{"compound": "single nitrogen atom on a suspended graphene membrane with one six-membered ring removed and the 6 pore-rim atoms replaced by oxygen", "method": "rev-vdW-DF2 on r2SCAN+rVV10 geometries", "remark": "r2SCAN+rVV10 missed the one such barrier measured; bonds of the sheet break open; only between two bound sites, not for getting free; leaving the opening costs more; partly strain, at r2SCAN+rVV10's lattice constant", "through-sheet diffusion barrier measured from the landing position [eV]": 0.39, "barrier to pass through the sheet from its deepest site [eV]": 1.39}
{"compound": "one P atom on free-standing monolayer h-BN with a tetravacancy centred on a missing N (the N and its three neighbours) whose 6 edge atoms are O", "method": "RPBE-D3(0) on r2SCAN+rVV10 geometries", "remark": "r2SCAN+rVV10 missed the one such barrier measured; the atom probably desorbs more easily than it passes; assumes that the spin changes freely; partly strain, at r2SCAN+rVV10's lattice constant", "through-sheet diffusion barrier measured from the landing position [eV]": 2.16}
{"compound": "individual Y atom on a free-standing 1H-MoSe2 membrane with a defect cut from its upper face by removing one Mo and three Se atoms bonded to it", "method": "HSE06+rVV10 on r2SCAN+rVV10 geometries", "remark": "not checked against measurements; assumes that the spin changes freely; leaving the opening costs more", "crossing barrier from the upper face to the lower face, with the landed adatom as initial state [eV]": 0.63, "bottom-to-top penetration barrier (Eb) from the as-landed adsorbed state [eV]": 0.35, "penetration barrier through the sheet from the most stable site [eV]": 0.50}
{"compound": "single Cd adatom on suspended graphene with a 555-777 divacancy (3 pentagons, 3 heptagons)", "method": "r2SCAN+rVV10", "remark": "not checked against measurements", "through-plane migration barrier across the sheet from the landing site [eV]": 6.93}
{"compound": "Ca adatom on free-standing graphene with a F-passivated six-atom pore (one ring missing), one F on each of the 6 rim atoms", "method": "HSE06+rVV10 on r2SCAN+rVV10 geometries", "remark": "not checked against measurements; a trap on the path costs more to leave; leaving the opening costs more", "through-plane migration barrier across the sheet from the landing site [eV]": 0.01}
{"compound": "one Pb atom on substrate-free monolayer 1H-MoTe2 with an isolated O_Te point defect in the top Te sublayer", "method": "HSE06+rVV10 on r2SCAN+rVV10 geometries", "remark": "not checked against measurements; the saddle is unconfirmed; assumes that the spin changes freely", "crossing barrier from the upper face to the lower face, with the landed adatom as initial state [eV]": 3.16, "bottom-to-top penetration barrier (Eb) from the as-landed adsorbed state [eV]": 2.58}
{"compound": "one Cd atom on free-standing monolayer 1T-HfSe2 with one Se vacancy in the upper face", "method": "r2SCAN+rVV10", "remark": "not checked against measurements; assumes that the spin changes freely", "crossing barrier from the upper face to the lower face, with the landed adatom as initial state [eV]": 2.85, "bottom-to-top penetration barrier (Eb) from the as-landed adsorbed state [eV]": 1.76}
{"compound": "one In atom on free-standing pristine monolayer 1H-WSe2, at 4% biaxial tension", "method": "RPBE on r2SCAN+rVV10 geometries", "remark": "not checked against measurements", "through-plane migration barrier across the sheet from the landing site [eV]": 4.09}
{"compound": "Re adatom on a free-standing 1T-PtSe2 monolayer with a nearest-neighbour Se divacancy across the layer, one vacancy in the top and one in the bottom face", "method": "r2SCAN+rVV10", "remark": "not checked against measurements; may not be converged; a trap on the path costs more to leave", "through-plane migration barrier across the sheet from the landing site [eV]": 0.94}